* HNEt2 adsorbed on Ru(0001), with a quarter layer of O in hcp hollows (2×2), coverage 0.99 per nm², intact: vdW-DF2 (remark: not checked against measurements) adsorption energy (negative if bound) -1.14 eV
* an isolated pair of neutral Mn and Tc atoms, lowest electronic state found, spin-unrestricted: scalar-relativistic Hartree-Fock (remark: unlike r2SCAN's) net number of unpaired spins (1 Å apart) 0.00, net number of unpaired spins (1.1 Å apart) 0.00
* amorphous 1:3:6 indium-gallium-zinc oxide, O vacancy (charge +1; the missing O was bonded to 1 Ga and 3 Zn; nearest metals Ga at 1.8 Å, Zn at 1.9 Å, Zn at 2.1 Å, Zn at 2.6 Å and Zn at 3.3 Å): hybrid DFT (HSE06) (remark: not checked against measurements; a learned potential made the glass) energy relative to the mean of the two neighbouring charge states (positive if this form is never stable) 0.85 eV
* otherwise H-covered Si(001)-(2×1) with SB steps (rebonded), reaction CH3* + H* → CH4(g) (recombinative desorption) at the two atoms of the upper terrace's last dimer (Si-CH3 and Ge-H), 4.73 nm² cell: rev-vdW-DF2//r2SCAN+rVV10 (remark: r2SCAN+rVV10 missed its lab check on barriers) activation barrier 2.31 eV, reverse barrier (from the adsorbed products) 1.18 eV
* F at an interstitial site in amorphous In-Ga-Zn oxide (In:Ga:Zn = 1:4:1 at. ratio), Fermi level at the conduction band minimum, against ½F2: DFT (r2SCAN) (remark: a learned potential made the glass; not checked against measurements) standard deviation over sites of the formation energy (charge -1) 0.30 eV
* hexagonal tantalum disilicide(10-11) in P6_422, No. 181, outer planes as cut: Ta/TaSi/Si/Si at depths of 0.0/0.6/1.1/1.7 Å: optB88-vdW//rev-vdW-DF2 (remark: not checked against measurements) surface energy (at mid-range chemical potentials) 2.9 J/m²
* atomic H adsorbed on Rh(111) precovered with 7.6 H per nm², 1.57 nm² cell: RPBE//rev-vdW-DF2 (remark: the same calculation in rev-vdW-DF2 missed its lab check on clean surfaces; the clean surface's cell may differ in width) change in adsorption energy from the clean surface (positive if weaker) 0.04 eV
* the gas-phase dissociative electron attachment e⁻ + GeO2 → GeO + O⁻: r2SCAN-D4//ωB97X-D3(BJ) (remark: not checked against measurements) thermochemical threshold energy at 0 K 1.66 eV
* V_O defect in amorphous In-Ga oxide, In/Ga = 2/1, 180-atom sample no. 3: HSE06 + transition-state theory with r2SCAN prefactors (remark: a learned potential made the glass; not checked against measurements) log10 of the defect's diffusivity in cm²/s (charge +2, at 100 °C) -17.4, log10 of the defect's diffusivity in cm²/s (charge +2, at 200 °C) -13.7, log10 of the defect's diffusivity in cm²/s (charge +2, at 300 °C) -11.3, log10 of the defect's diffusivity in cm²/s (charge +2, at 400 °C) -9.6
* reaction WBr5(g) + SiH4(g) → W(SiH3)Br4(g) + HBr(g): ωB97X-D3(BJ) (remark: a structure keeps a stray imaginary mode) activation entropy at 298 K and 1 bar (from separated reactants, doublet path) -130.7 J/(mol K), zero-point contribution to the activation enthalpy (from separated reactants, doublet path) -2.1 kJ/mol
* CuAu-I GaAlAs2, fluorine at an interstitial site (F_i), an ordered alloy: DFT (r2SCAN) Bader charge of the F atom (defect charge +1) -0.86 e, Bader charge of the F atom (defect charge -1) -0.98 e
* polar orthorhombic (Pca21) HfO2 with Lu on 18.8% of the cation sites and compensating vacancies on 4.69% of the O sites, stress-free, one quasi-random Hf26Lu6O61 cell, single domain, axis 1 the long one and 3 along the polarization as counted from fluorite: r2SCAN+rVV10 (remark: not checked against measurements; the polar phase is strongly distorted; a more distorted form of the stress-free polar phase is lower) piezoelectric constant d33 0.8 pm/V, piezoelectric constant d31 4.7 pm/V, piezoelectric constant d32 -1.9 pm/V, piezoelectric constant d15 8.1 pm/V, piezoelectric constant d24 17.2 pm/V, piezoelectric constant d33,f of a clamped film (along c) 1.25 pm/V
* bare TiN(100), reaction RuO4 → RuO3* + O* at a full inhibitor layer of butylamine (bound by BuNH2 → C4H10N* + ½ H2; 5.6 per nm²), 1.78 nm² cell: r2SCAN+rVV10 (remark: not checked against measurements; an unconfirmed saddle; other bonds change too; the inhibitors move aside, over an unknown barrier) transition-state energy (relative to the separated reactants) -5.75 eV, shift of the transition-state energy by the inhibitor (inhibited less uninhibited surface, each at its best site) 1.24 eV
* amorphous Si3N4 surface with 4.3 NH2 nm⁻² and 4.3 NH nm⁻², reaction [C2H3O2]* + RuCp2 → C5H5* + [C2H3O2]Ru(C5H5) (RuCp2 = bis(cyclopentadienyl)ruthenium) at a full inhibitor layer of acetic acid (bound by AcOH + NH2* → C2H3O2* + NH3; 4.3 per nm²), less one molecule per cell,, 1.16 nm² cell, gas at 10 Pa: transition-state theory on ωB97M-V//r2SCAN+rVV10 (remark: not checked against measurements; from a constrained structure, not a true saddle; its edge-sharing tetrahedra may be unusually reactive; one patch of a glass that a learned potential made; the slab has a lower form; with estimated vibrations) log10 of the rate constant of the reaction from the adsorbed state in s⁻¹ (250 °C) -36.4
* gaseous ScCl2I⁻, doublet, anion of: dichloroiodoscandium: ωB97X-D3(BJ) Sc-Cl distance (center to ligand) 2.387 Å, Sc-I distance 2.750 Å, Cl-Sc-Cl angle 120 degrees, Cl-Sc-I angle 120 degrees
* cubic carbon in Fd-3m, No. 227, in uniaxial strain normal to (100), lateral lattice held: DFT (r2SCAN) (remark: past the first instability in r2SCAN) strain energy (at 33% tensile strain) 1569.1 meV/atom, strain energy (at 36% tensile strain) 1812.7 meV/atom, strain energy (at 39% tensile strain) 2060.6 meV/atom, strain energy (at 42% tensile strain) 2307.4 meV/atom, strain energy (at 45% tensile strain) 2549.0 meV/atom
* SiMe3(NMe2) adsorbed on fluorinated rutile TiO2(110), with 5.2 terminal F and 5.2 bridging F per nm², coverage 0.87 per nm², intact: HSE06-D3//r2SCAN+rVV10 (remark: not checked against measurements; the program warned about an electronic state; the gap nearly closes, so it's sensitive to the cell and method; depends on the slab's thickness; the surface is metastable, as it has a lower form) adsorption energy (negative if bound) -0.71 eV
* isolated Rb⁰–I⁰ atom pair, lowest electronic state found: scalar-relativistic r2SCAN highest occupied orbital energy (0.7 Å apart) -3.94 eV, highest occupied orbital energy (0.8 Å apart) -3.38 eV, highest occupied orbital energy (0.9 Å apart) -3.06 eV, highest occupied orbital energy (1 Å apart) -2.72 eV, highest occupied orbital energy (1.1 Å apart) -2.34 eV, highest occupied orbital energy (1.2 Å apart) -2.89 eV
* amorphous 3:1:2 indium-gallium-zinc oxide, Zn atom (bonded to 4 O at 1.93 to 2.00 Å), defect-free, quenched sample 1: LAK on r2SCAN geometries (remark: such values missed their lab check; a learned potential made the glass) quadrupole coupling C_Q of ⁶⁷Zn 22.1 MHz
* SiH3* → SiH2* + H* on the Si-terminated NiSi2(111) surface: r2SCAN+rVV10//rev-vdW-DF2 (remark: the same calculation in rev-vdW-DF2 missed its lab check) activation barrier from the adsorbed reactant 0.82 eV
* gas-phase reaction ZnMe(NMe2) → Zn(NMe2) + Me: CCSD(T)//PBE0-D3(BJ) (remark: the same calculation in ωB97M-V missed its lab check) bond dissociation enthalpy at 298 K 327.0 kJ/mol
* wurtzite-type AlN with indium substituted on 4.17% and gadolinium on 4.17% of the cation sites, stress-free, one quasi-random Al44In2Gd2N48 cell: DFT (r2SCAN) (remark: not checked against measurements) lattice constant a 3.157 Å, lattice constant c 5.044 Å
* SiO2(101) (α-cristobalite, single SiOH: 4.9 nm⁻²), O atom (in C4H12NO3Si; bonded to 2 O) of the adsorbed product of the step O-SiMe2(NMe2)* + O3 → O-SiMe(NMe2)(CH2-OOOH)* (earlier: SiMe2(NMe2)2 binds at O-H and loses NMe2 as HNMe2), coverage 0.61 per nm²: r2SCAN ΔSCF on r2SCAN+rVV10 geometries (remark: its lab check passed, but had no case like this; the product may have lower forms; less sure, as electrons probably drifted into a level that the hole pulls down) core-level O 1s binding energy (from the vacuum level of the adsorbate-free surface, calibrated to one measured line) 540.26 eV, core-level O 1s binding-energy shift (relative to the substrate's own line) 2.29 eV, final-state (screening) part of the O 1s shift (relative to the substrate's own line) -0.64 eV
* reaction YCl2(g) + e⁻ → YCl⁻(g) + Cl(g): PBE0-D3(BJ)//ωB97X-D3(BJ) (remark: not checked against measurements) thermochemical threshold energy at 0 K 4.34 eV
* interstitial H near the interface of HfO2/SiO2 on Si(110), 0.1 Å into the amorphous SiO2 from interface 3, the second interface of SiO2 with HfO2, bonded to 1 O at charge +1, bonded to 2 Hf at charge -1: hybrid DFT (HSE06) (remark: one site in one model) net spin moment (charge state -1) 0.00 μB, length of the H atom's shortest bond, to Hf (charge state -1) 2.03 Å, intrinsic atomic orbital (IAO) charge of the H atom (charge state -1) -0.35 e
* Si(100)(2×1) with 0.5 ML NH2 and 0.5 ML H paired on each dimer, with NH2 confined to one side of the row, C atom (in C5H8O2; bonded to 3 H and C; one of 2 alike) of reacted acetylacetone (enol) (inserted into a surface Si-Si bond), coverage 0.85 per nm²: r2SCAN on r2SCAN+rVV10 geometries (remark: other products may be lower) Bader charge of C (ground state) -0.01 e, Bader charge of C (with the core hole, counting its charge) -1.13 e, adsorbate's gain of Bader electrons with the core hole (which overstates the charge transfer) 0.15, range of the initial-state C 1s shifts over the like atoms (highest less lowest) 0.07 eV
* a Si dangling bond (backed by three N) near the interface of SiO2 on Si3N4 (model 2), 2.4 Å into the amorphous Si3N4 from interface 2: HISS (remark: one site in one model; shallow levels aren't counted) stable charge with the Fermi level at the VBM of amorphous Si3N4 1 e, stable charge with the Fermi level at the CBM of amorphous Si3N4 -1 e
* Sc-substituted wurtzite AlN (8.33% cation-site substitution), (0001) film at -1% biaxial strain, one quasi-random Al44Sc4N48 cell: r2SCAN+rVV10 mean Born effective charge of Al (perpendicular to c) 2.55 e, mean Born effective charge of Al (along c) 2.69 e, mean Born effective charge of Sc (perpendicular to c) 2.96 e, mean Born effective charge of Sc (along c) 3.13 e, mean Born effective charge of N (perpendicular to c) -2.58 e, mean Born effective charge of N (along c) -2.73 e
* substitutional S at the Co site 3.0 Å below the Co/Si-terminated CoSi(100) surface, S relaxes off the site: rev-vdW-DF2 (remark: this method missed its lab check on pure metals) segregation energy (from the like site 4.3 Å deep, negative if this site is favored) -0.84 eV
* alpha-gallium(III) nitride, lithium atom occupying a gallium lattice site (Li_Ga), charge -2: DFT (r2SCAN) on-site force constant of Li (softest direction) 5.5 eV/Å², on-site force constant of Li (intermediate direction) 6.1 eV/Å², on-site force constant of Li (stiffest direction) 6.1 eV/Å²
* gas-phase dissociation ZrMe → Zr + CH3: r2SCAN-D4//ωB97X-D3(BJ) (remark: not checked against measurements; a ground state's spin is unsure; an atom's spin-orbit lowering may be too small) bond dissociation energy at 0 K 2.65 eV
* Hf_Mo-V_Se defect pair in a free-standing 2H-MoSe2 monolayer: hybrid DFT (HSE06) (remark: not checked against measurements) binding energy (positive if they attract) (between neutral defects) 0.30 eV